* tetragonal perovskite barium metatitanate, Be incorporated on the Ti sublattice ($\mathrm{Be_{Ti}}$): DFT-r2SCAN (remark: the perfect host is probably unstable at 0 K; this charge state isn't settled) local magnetic moment on the Be atom in charge state +1, within its PAW sphere -0.01 Bohr magnetons